transition-state theory on optB88-vdW//r2SCAN+rVV10 predicts that tricarbonyl(2,3-dimethylbutadiene)ruthenium adsorbed on Si(100) (2×1) reconstructed surface with every dimer atom capped by one H (supercell area 1.18 nm², p_gas = 10 Pa) (remark: not checked against measurements) has a log10(equilibrium coverage) of the molecularly adsorbed species at 250 °C, as a fraction of sites and with reactions neglected of -7.7.
RPBE//r2SCAN+rVV10 predicts that the reaction Al* + F* + Hacac(g) → Al(acac)* + HF(g) at a top Al atom (originally bonded to 5 F) on amorphous-phase AlF3 (cell area 1.39 nm²) (remark: not checked against measurements; one site of one small amorphous model) has a ΔE_uptake of the ligand of 0.07 eV.
B2GP-PLYP-D3(BJ)//ωB97X-D3(BJ) gives cleavage of the ZnCl2–PH3 bond in gas-phase ZnCl2(PH3) (remark: not checked against measurements) a bond dissociation energy (BDE) at 0 K of 0.45 eV.
CCSD(T)//ωB97X-D3(BJ) gives the gas-phase dissociative electron attachment e⁻ + GeCl3I → GeCl2I + Cl⁻ (remark: not checked against measurements) a thermochemical reaction threshold ΔE(0 K) of 0.19 eV.
HSE06 hybrid DFT predicts that O-vacancy defect near the interface between Al2O3 and Al0.25Ga0.75N(0001) (a-Al2O3 on Ga-face Al0.25Ga0.75N(0001), interface 1, 1.1 Å into the a-Al2O3, 2 Al + 1 Ga neighbours) (remark: one site in one model; a lower structure may be missing; this method missed its lab check) has an effective correlation energy U for defect charge q = +1 of -0.01 eV.
r2SCAN meta-GGA gives an O atom (bonded to 3 In and 1 Zn at 2.03 to 2.17 Å) in In-Ga-Zn oxide (amorphous, 10:1:1 metal atomic ratio) (pristine structure from quench run 3) (remark: such values missed their lab check; a learned potential made the glass) a ¹⁷O quadrupolar coupling constant C_Q of 2.93 MHz and an asymmetry parameter of the nuclear quadrupole interaction of 0.22.
HSE06 on r2SCAN geometries predicts that an O atom (bonded to 2 Ga and 1 Zn; 3.68 Å from the defect) at interstitial H (charge +1; as a hydroxyl; nearest metals Ga at 2.4 Å, Ga at 2.5 Å, In at 2.7 Å, Ga at 2.8 Å and In at 3.5 Å) in low-density amorphous InGaZnO4 (5.53 g/cm³) (remark: such values missed their lab check; a learned potential made the glass) has a ¹⁷O quadrupolar coupling constant C_Q of 5.17 MHz.
r2SCAN on r2SCAN+rVV10 geometries gives a C atom (in C5H14AlO; bonded to 3 H and Al; one of 2 alike) of reacted AlMe2(OiPr) (turned into C5H14AlO (with H from the slab, on O)) on TiN(111), with a full layer of O in the places of the next N, and H on one O in three (coverage 1.08 per nm²) (remark: an idealized termination; other products may be lower; the hole is probably overscreened in this small cell) a final-state partial charge on C from Bader analysis, including the charge of the core hole of -1.38 e and a gain in QTAIM electron population of the adsorbate due to the core hole (exaggerates the charge transfer) of 0.34.